Simulation summary

r²SCAN on r²SCAN+rVV10 geometries run on hydroxylated α-Al2O3(1-102), with 4.1 terminal OH and 4.1 bridging OH per nm², adsorbed product of the step O-H* + HfCl4 → O-HfCl3* + HCl, coverage 0.82 per nm² (remark: the product may have lower forms) finished: ΔVL on adsorption with respect to the adsorbate-free substrate = 0.60 eV